Simulation summary

Formula; Symmetry; Case; Functional; Remark; Result
ferroelectric orthorhombic hafnium(IV) oxide; -; hydrogen–oxygen complex (H_i–O_i), minimum-energy configuration at every charge state; HSE06 hybrid DFT; not checked against measurements; "lowest principal value of the elastic dipole tensor for q = -3, E_F = E_VBM (positive = expansive) 4.0 eV; P_2 (principal elastic dipole components ordered P_1 ≤ P_2 ≤ P_3, positive = expansive), q = -3, E_F = E_VBM 18.1 eV; elastic dipole tensor, max. principal value (q = -3, E_F at VBM, > 0 for expansion) 26.4 eV"
3C-carborundum; F-43m; boron–vacancy complex (B_C–v_C), minimum-energy configuration at every charge state; HSE06 hybrid DFT; not checked against measurements; "lowest principal value of the elastic dipole tensor for q = +1, E_F = E_VBM (positive = expansive) 3.2 eV; P_2 (principal elastic dipole components ordered P_1 ≤ P_2 ≤ P_3, positive = expansive), q = +1, E_F = E_VBM 6.1 eV; elastic dipole tensor, max. principal value (q = +1, E_F at VBM, > 0 for expansion) 8.0 eV"
Si (elemental silicon); -; cobalt at a substitutional site, minimum-energy configuration at every charge state; DD-r2SCAN; -; "algebraically smallest eigenvalue of P_ij, the elastic dipole tensor, in the 0 charge state (positive if the crystal expands) -5.9 eV; second-largest principal component of the elastic dipole tensor for charge state 0 (positive if the defect expands the lattice) -5.9 eV; maximum eigenvalue of the elastic dipole tensor P_ij for q = 0 (positive = expansive) 2.3 eV"
InGaZnO4 (indium gallium zinc oxide); P2/m; scandium at the gallium position, cation-ordered cell, minimum-energy defect configuration for every charge state; DD-r2SCAN; not checked against measurements; "algebraically smallest eigenvalue of P_ij, the elastic dipole tensor, in the 0 charge state (positive if the crystal expands) 6.0 eV; second-largest principal component of the elastic dipole tensor for charge state 0 (positive if the defect expands the lattice) 7.8 eV; maximum eigenvalue of the elastic dipole tensor P_ij for q = 0 (positive = expansive) 8.0 eV"
monoclinic gallium sesquioxide; -; arsenic at the gallium position, minimum-energy configuration at every charge state; DD-r2SCAN; not checked against measurements; "algebraically smallest eigenvalue of P_ij, the elastic dipole tensor, in the 0 charge state (positive if the crystal expands) 8.4 eV; second-largest principal component of the elastic dipole tensor for charge state 0 (positive if the defect expands the lattice) 11.9 eV; maximum eigenvalue of the elastic dipole tensor P_ij for q = 0 (positive = expansive) 14.0 eV"
wurtzite AlN; P63mc; Re on Al's site, in its lowest form at each charge; r2SCAN meta-GGA; not checked against measurements; "lowest principal value of the elastic dipole tensor for q = +2, E_F = E_VBM (positive = expansive) 2.5 eV; P_2 (principal elastic dipole components ordered P_1 ≤ P_2 ≤ P_3, positive = expansive), q = +2, E_F = E_VBM 2.5 eV; elastic dipole tensor, max. principal value (q = +2, E_F at VBM, > 0 for expansion) 15.0 eV"
α-Al2O3; R-3c; Cl on O's site next to a vacancy of O, in its lowest form at each charge; DD-r2SCAN; "the pair may not be bound; the supercell may bias an open shell's anisotropy; not checked against measurements"; "lowest principal value of the elastic dipole tensor for q = +2, E_F = E_VBM (positive = expansive) 11.1 eV; P_2 (principal elastic dipole components ordered P_1 ≤ P_2 ≤ P_3, positive = expansive), q = +2, E_F = E_VBM 21.2 eV; elastic dipole tensor, max. principal value (q = +2, E_F at VBM, > 0 for expansion) 34.9 eV"
beta-trisilicon tetranitride; -; missing nitrogen atom, minimum-energy configuration at every charge state; DD-r2SCAN; "the supercell may bias an open shell's anisotropy; not checked against measurements"; "algebraically smallest eigenvalue of P_ij, the elastic dipole tensor, in the 0 charge state (positive if the crystal expands) -11.2 eV; second-largest principal component of the elastic dipole tensor for charge state 0 (positive if the defect expands the lattice) -3.3 eV; maximum eigenvalue of the elastic dipole tensor P_ij for q = 0 (positive = expansive) 5.1 eV"
GaN (gallium mononitride); -; oxygen–vacancy complex (O_N–v_N), minimum-energy configuration at every charge state; HSE06 hybrid DFT; not checked against measurements; "algebraically smallest eigenvalue of P_ij, the elastic dipole tensor, in the 0 charge state (positive if the crystal expands) -8.5 eV; second-largest principal component of the elastic dipole tensor for charge state 0 (positive if the defect expands the lattice) -6.4 eV; maximum eigenvalue of the elastic dipole tensor P_ij for q = 0 (positive = expansive) 10.2 eV"
C; Fd-3m; N on C's site next to a vacancy of C, in its lowest form at each charge; HSEsol; -; "algebraically smallest eigenvalue of P_ij, the elastic dipole tensor, in the 0 charge state (positive if the crystal expands) -9.3 eV; second-largest principal component of the elastic dipole tensor for charge state 0 (positive if the defect expands the lattice) -0.4 eV; maximum eigenvalue of the elastic dipole tensor P_ij for q = 0 (positive = expansive) 9.0 eV"
monoclinic ZrO2; P21/c; Li on Zr's site, in its lowest form at each charge; DD-r2SCAN; not checked against measurements; "lowest principal value of the elastic dipole tensor for q = -1, E_F = E_VBM (positive = expansive) -7.5 eV; P_2 (principal elastic dipole components ordered P_1 ≤ P_2 ≤ P_3, positive = expansive), q = -1, E_F = E_VBM 0.8 eV; elastic dipole tensor, max. principal value (q = -1, E_F at VBM, > 0 for expansion) 10.1 eV"